compound & space group & system & experiment & functional & calculated smallest direct gap [eV] \\
\hline
CsCl-type CsBr & - & - & band gap 7.18 eV & GGA-PBEsol & 4.45 \\
Sr$_{2}$SnSe$_{5}$ & P2$_{1}$2$_{1}$2, #18 & - & - & LDA & 0.89 \\
In(OH)$_{3}$ & R-3, #148 & at the r2SCAN geometry & In(OH)3 (Im-3): band gap 5.17 eV & LC-ωPBE & 10.36 \\
ZB GaAs & - & - & band gap 1.43 eV (sphalerite, at Γ) & optB86b-vdW & 0.25 \\